{"formula": "reaction of adsorbed RuF5 with adsorbed Si(CH3)3 to form adsorbed RuF4 and SiF(CH3)3 on Ru(0001)", "xc": "harmonic transition-state theory on r2SCAN+rVV10//rev-vdW-DF2", "remark": "the same calculation in rev-vdW-DF2 missed its lab check on barriers; further bonds break past the saddle", "log10 of the reverse rate constant in s⁻¹ at 300 °C, per site at unit coverages": 2.0}
{"formula": "the reaction MoCl2* + H* → MoCl* + HCl* on Si-terminated hexagonal MoSi2(10-11)", "xc": "harmonic transition-state theory on r2SCAN+rVV10//rev-vdW-DF2", "remark": "the same calculation in rev-vdW-DF2 missed its lab check on barriers; the saddle is only one stage's, and another may be higher; the path may not begin at the reactant's pose; DFT didn't follow the whole path", "log10 of the reverse rate constant in s⁻¹ at 300 °C, per site at unit coverages": 11.3}
{"formula": "the reaction BC* → B* + C* on Ni/Si-terminated NiSi(111)", "xc": "harmonic transition-state theory on r2SCAN+rVV10//rev-vdW-DF2", "remark": "the same calculation in rev-vdW-DF2 missed its lab check on barriers; the surface itself rearranges", "log10 of the reverse rate constant in s⁻¹ at 300 °C, per site at unit coverages": 0.9}
{"formula": "the reaction Rh(Me-amd)(CO)2* + O* → Rh(CH3NC(CH3)NCH2)(CO)2* + OH* on Rh(111)", "case": "Me-amd: N,N'-dimethylacetamidinate", "xc": "harmonic transition-state theory on rev-vdW-DF2", "remark": "this method missed its lab check on barriers; a bond is so stretched that an adsorbate may be little more than its pieces; a ligand is bound by another atom than usual", "log10 of the reverse rate constant in s⁻¹ at 300 °C, per site at unit coverages": 3.0}
{"formula": "WF₆* + Si* -> WF₅* + SiF* on W (110)", "xc": "harmonic transition-state theory on RPBE//rev-vdW-DF2", "log10 of the reverse rate constant in s⁻¹ at 300 °C, per site at unit coverages": -9.1}
{"formula": "bond scission of adsorbed SiClN(CH₃)₂ that gives N(CH₃)₂* and SiCl* on Si-terminated C54-type TiSi₂(111)", "xc": "harmonic transition-state theory on RPBE//rev-vdW-DF2", "remark": "a lower minimum than the products' lies just after the saddle", "log10 of the reverse rate constant in s⁻¹ at 300 °C, per site at unit coverages": 10.3}
{"formula": "H₂O* + O* → 2 OH* on the Ni(111) surface", "xc": "harmonic transition-state theory on RPBE//rev-vdW-DF2", "log10 of the reverse rate constant in s⁻¹ at 300 °C, per site at unit coverages": 9.6}
{"formula": "reaction SiCl₄* → SiCl₃* + Cl* on Ru/Si-terminated CsCl-type RuSi(110)", "xc": "harmonic transition-state theory on RPBE//rev-vdW-DF2", "remark": "DFT didn't follow the whole path", "log10 of the reverse rate constant in s⁻¹ at 300 °C, per site at unit coverages": -2.7, "log10 of the reaction probability per gas-surface collision at 300 °C": -16.9}
{"formula": "Al-to-Ti transfer of CH₃CH(CH₂)CH₃ on Al-terminated Al₃Ti(110) (Al(CH₃CH(CH₂)CH₃)3Cl* + TiCl₃* → Al(CH₃CH(CH₂)CH₃)2Cl* + Ti(CH₃CH(CH₂)CH₃)Cl₃*)", "xc": "harmonic transition-state theory on r2SCAN+rVV10//rev-vdW-DF2", "remark": "the same calculation in rev-vdW-DF2 missed its lab check on barriers; only an estimate, as no saddle converged", "log10 of the reverse rate constant in s⁻¹ at 300 °C, per site at unit coverages": 0.1}
{"formula": "scission of surface-bound CCCCC into surface-bound CCCC and a carbon adatom on the Al/Sc termination of Al₃Sc(111)", "xc": "harmonic transition-state theory on r2SCAN+rVV10//rev-vdW-DF2", "remark": "the same calculation in rev-vdW-DF2 missed its lab check on barriers; an adsorbed atom has sunk below the surface", "log10 of the reverse rate constant in s⁻¹ at 300 °C, per site at unit coverages": -0.2}
{"formula": "splitting of surface-bound Si₂H₆ into 2 surface-bound SiH₃ fragments on the (110) face of molybdenum already carrying 2.9 (CH₃)₃CN per square nanometer", "case": "lateral cell area: 1.75 nm²", "xc": "harmonic transition-state theory on r2SCAN+rVV10//rev-vdW-DF2", "remark": "the same calculation in rev-vdW-DF2 missed its lab check on clean surfaces' barriers; an adsorbed state may be short-lived; the path may rise further; only an estimate, as no saddle converged", "log10 of the reverse rate constant in s⁻¹ at 300 °C, per site at unit coverages": -27.6}
{"formula": "AlH₂(ads) → AlH(ads) + H(ads) on IrAl(110) with mixed Al/Ir termination", "xc": "harmonic transition-state theory on RPBE//rev-vdW-DF2", "log10 of the reverse rate constant in s⁻¹ at 300 °C, per site at unit coverages": 11.2}
{"formula": "SiHI_ads → SiI_ads + H_ads on silicon-terminated NbSi₂(101̄2)", "xc": "harmonic transition-state theory on optB88-vdW//rev-vdW-DF2", "remark": "the same calculation in rev-vdW-DF2 missed its lab check on barriers; a pose with a barely broken bond is lower", "log10 of the reverse rate constant in s⁻¹ at 300 °C, per site at unit coverages": 9.2}
{"formula": "SiIOCH₃(ads) → CH₃O(ads) + SiI(ads) on TaSi₂(101̄2) with Si termination", "xc": "harmonic transition-state theory on RPBE//rev-vdW-DF2", "log10 of the reverse rate constant in s⁻¹ at 300 °C, per site at unit coverages": 7.8}
{"formula": "reaction NH₂* + O* → NH* + OH* on Ni-terminated δ-Ni₂Si(100) (axes b < a < c)", "xc": "harmonic transition-state theory on RPBE//rev-vdW-DF2", "log10 of the reverse rate constant in s⁻¹ at 300 °C, per site at unit coverages": 10.5}
{"formula": "CNH₂_ad → CNH_ad + H_ad on PtSi (011) (Si-terminated, axes b < a < c)", "xc": "harmonic transition-state theory on r2SCAN+rVV10//rev-vdW-DF2", "remark": "the same calculation in rev-vdW-DF2 missed its lab check on barriers", "log10 of the reverse rate constant in s⁻¹ at 300 °C, per site at unit coverages": 3.1}
{"formula": "the reaction MoO2(NH3)Cl* → MoO2(HCl)(NH2)* on Mo/N-terminated β-Mo2N(001)", "xc": "harmonic transition-state theory on optB88-vdW//rev-vdW-DF2", "remark": "the same calculation in rev-vdW-DF2 missed its lab check on barriers; a bond is so stretched that an adsorbate may be little more than its pieces; only an estimate, as no saddle converged", "log10 kb(300 °C) in s⁻¹, backward reaction": 11.9}
{"formula": "formation of Al(CH₃CH(CH₂)CH₃)2Cl* and RuCl₃* from Al(CH₃CH(CH₂)CH₃)2* and RuCl₄* on the Al termination of RuAl(100)", "xc": "harmonic transition-state theory on RPBE//rev-vdW-DF2", "remark": "a bond is so stretched that an adsorbate may be little more than its pieces; the barrier may be too low, as DFT didn't follow the whole path", "log10 of the reverse rate constant in s⁻¹ at 300 °C, per site at unit coverages": 0.1}
{"formula": "reaction of adsorbed Zn(C2H5) with adsorbed IrCl3 to form adsorbed Zn(C2H5)Cl and IrCl2 on Ir(111)", "xc": "harmonic transition-state theory on rev-vdW-DF2", "remark": "this method missed its lab check on barriers; a bond is so stretched that an adsorbate may be little more than its pieces", "log10 of the reverse rate constant in s⁻¹ at 300 °C, per site at unit coverages": 5.0}
{"formula": "the reaction Al(EtCp)I2* → Al(EtCp)I* + I* on Al/Co-terminated CoAl(110)", "xc": "harmonic transition-state theory on optB88-vdW//rev-vdW-DF2", "remark": "the same calculation in rev-vdW-DF2 missed its lab check on barriers; the barrier may be far too high, as the path may not begin at the reactant's lowest pose", "log10 of the reverse rate constant in s⁻¹ at 300 °C, per site at unit coverages": 5.7, "log10 of the reaction probability per gas-surface collision at 300 °C": 0.0}
{"formula": "reaction Zn(Me-amd)(C2H5)* → Zn(Me-amd)* + C2H5* on Cu(111)", "case": "Me-amd: N,N'-dimethylacetamidinate", "xc": "harmonic transition-state theory on RPBE//rev-vdW-DF2", "remark": "only an estimate, as no saddle converged; a reactant or product has no intact minimum", "log10 of the reverse rate constant in s⁻¹ at 300 °C, per site at unit coverages": 9.0}
{"formula": "the reaction CNH* → CN* + H* on Si-terminated tetragonal WSi2(112)", "xc": "harmonic transition-state theory on r2SCAN+rVV10//rev-vdW-DF2", "remark": "the same calculation in rev-vdW-DF2 missed its lab check on barriers", "log10 of the reverse rate constant in s⁻¹ at 300 °C, per site at unit coverages": -0.2}
{"formula": "the reaction Ta(NH)I3* → Ta(NH)I2* + I* on N-terminated ε-TaN(10-11)", "xc": "harmonic transition-state theory on RPBE//rev-vdW-DF2", "remark": "an earlier saddle may be higher; a reactant or product has no intact minimum", "log10 of the reverse rate constant in s⁻¹ at 300 °C, per site at unit coverages": 4.8}
{"formula": "TiN(100) surface reaction H₂O(ad) + O(ad) → 2 OH(ad) (N/Ti termination)", "xc": "harmonic transition-state theory on rev-vdW-DF2", "remark": "this method missed its lab check on barriers", "log10 of the reverse rate constant in s⁻¹ at 300 °C, per site at unit coverages": 6.7}
{"formula": "CoH(PF₃)₄(a) → CoH(PF₃)₃(a) + PF₃(a), CoSi(100), Co/Si termination", "xc": "harmonic transition-state theory on r2SCAN+rVV10//rev-vdW-DF2", "remark": "the same calculation in rev-vdW-DF2 missed its lab check on barriers; the energy of spin polarization is rev-vdW-DF2's; only an estimate, as no saddle converged; the slab's lower magnetic state isn't used", "log10 of the reverse rate constant in s⁻¹ at 300 °C, per site at unit coverages": -16.8}
{"formula": "reaction Al(C₂H₅)₃* + RhF₆* → Al(C₂H₅)₃F* + RhF₅* on the Al/Rh-terminated RhAl(110) surface", "xc": "harmonic transition-state theory on optB88-vdW//rev-vdW-DF2", "remark": "the same calculation in rev-vdW-DF2 missed its lab check on barriers; a bond is so stretched that an adsorbate may be little more than its pieces; the saddle is mainly another motion than the bond's breaking; further bonds break past the saddle", "log10 of the reverse rate constant in s⁻¹ at 300 °C, per site at unit coverages": -20.2}
{"formula": "hydrogen transfer from adsorbed Si₂H₆ to the Si-terminated TiSi(210) surface (b < c < a setting) to form adsorbed SiH₃SiH₂", "xc": "harmonic transition-state theory on rev-vdW-DF2", "remark": "this method missed its lab check on barriers; the barrier may be far too high, as the path may not begin at the reactant's lowest pose", "log10 of the reverse rate constant in s⁻¹ at 300 °C, per site at unit coverages": 7.1, "log10 of the reaction probability per gas-surface collision at 300 °C": 0.0}
{"formula": "reaction Al(CH3)2Cl* → Al(CH3)2* + Cl* on Al-terminated θ-CuAl2(001) precovered with 6.8 CH3 per nm²", "case": "lateral cell area: 1.46 nm²", "xc": "harmonic transition-state theory on RPBE//rev-vdW-DF2", "remark": "the surface itself rearranges; the layer rearranges into a higher form than its reference, and a lower one may exist; the saddle is mainly another motion than the bond's breaking", "log10 of the reverse rate constant in s⁻¹ at 300 °C, per site at unit coverages": 7.4, "log10 of the reactive sticking coefficient at 300 °C, neglecting site blocking by the layer": -26.4}
{"formula": "CN* -> C* + N* on Si-terminated CoSi₂(111)", "xc": "harmonic transition-state theory on optB88-vdW//rev-vdW-DF2", "remark": "the same calculation in rev-vdW-DF2 missed its lab check on barriers; the surface itself rearranges; a much lower path may exist", "log10 of the reverse rate constant in s⁻¹ at 300 °C, per site at unit coverages": 6.3}
{"formula": "reaction HCl* → Cl* + H* on Al/Ni-terminated NiAl(110) precovered with 8.5 O per nm²", "case": "lateral cell area: 0.94 nm²", "xc": "harmonic transition-state theory on RPBE//rev-vdW-DF2", "remark": "the surface itself rearranges; the layer rearranges into a higher form than its reference, and a lower one may exist; the barrier may be too high, as the path starts above the reactants' lowest state", "log10 of the reverse rate constant in s⁻¹ at 300 °C, per site at unit coverages": 4.1}